## Mn$_{4}$PdPtNi$_{4}$ (P4/m, no. 83)
r2SCAN+rVV10 results
theoretical E$_{gap}$: 0.0 eV

## GdAgS$_{2}$ (I4$_{1}$md, no. 109)
PBEsol+SOC results
largest atomic spin magnetic moment: 6.703 Bohr magnetons
max. abs. orbital moment on a single atom: 0.040 Bohr magnetons

## Zn$_{3}$Hg$_{3}$Se$_{5}$Te (P3m1, no. 156)
PBEsol results
stiffness matrix element C44: 16.73 GPa
Poisson's ratio (Voigt–Reuss–Hill average): 0.348
longitudinal wave velocity of the polycrystalline aggregate: 3.355 km s⁻¹
transverse sound velocity v$_{t}$ of the polycrystalline aggregate: 1.620 km s⁻¹
Debye temperature (elastic): 181.9 K

## ScFe$_{2}$Ga$_{4}$ (I4/mmm, no. 139), under an applied pressure of 8 GPa
LDA results
net magnetic moment μ: 0.4 μB/atom

## BaCrS$_{2}$ (P4/nmm, no. 129)
r2SCAN results
formation energy per atom: -1.7 eV atom⁻¹

## Tl2GeSe3 (P-1)
PBEsol results
atomic volume: 28 Å^3/atom

## TiNbCo$_{5}$Pt (Pmm2, no. 25)
vdW-DF-cx results
remark: doubtful: the average over energy may be far from the value at the Fermi level itself, and can even change the other way
DOS near E$_{F}$ (about ±0.2 eV): 0.952 states/eV per atom

## Zn$_{8}$SeTe$_{7}$ (Pmm2, no. 25), [100], [001] shear strain component = +1.2%
PBEsol results
theoretical E$_{gap}$: 1.0 eV

## C$_{6}$H$_{7}$N$_{3}$O$_{3}$ (P2$_{1}$/c, no. 14), ε$_{biax}$ = -0.8% in the (001) plane
HSE06+D3(BJ) results
remark: doubtful
directional harmonic mean hole mass ⟨1/m$_{h}$*⟩⁻¹: 5.292 m0

## Heusler InMnAu$_{2}$
HSE06 results
theoretical E$_{gap}$: 0.0 eV

## Ag$_{3}$PO$_{4}$ (trisilver phosphate) (P$\bar{4}$3m, no. 215)
r2SCAN+D3(BJ) results
remark: doubtful: it includes the strain energy of another functional's geometry
formation energy per atom: -1.1 eV atom⁻¹
measured: Ag3PO4 (P-43n): formation enthalpy = -988.31 kJ/mol, or -1.2804 eV/atom

## Ca$_{2}$Au$_{4}$AgSn$_{3}$ (P$\bar{4}$m2, no. 115)
r2SCAN results
DOS near E$_{F}$ (about ±0.2 eV): 0.394 states/eV per atom

## Sr$_{2}$Pd$_{4}$As$_{3}$Pb (P$\bar{4}$m2, no. 115), ε$_{biax}$ = -0.75% in the (110) plane
r2SCAN results
remark: doubtful
strain energy E$_{s}$: 0.832 meV atom⁻¹

## ZrFe4Al8 (I4/mmm), at 5 GPa
r2SCAN+rVV10 results
atomic volume: 14 Å^3/atom

## Ti$_{3}$Al$_{7}$ (C2/m, no. 12)
WC results
DOS near E$_{F}$ (about ±0.2 eV): 0.478 states/eV per atom

## CdTe (P42/mnm), +2.25% shear strain between [001] and [110]
HSE06 results
mean distance to the closest neighbouring atom: 2.816 Å
d$_{min}$(Cd–first shell): 2.813 Å
maximum distance from Cd to its first-shell neighbors: 2.878 Å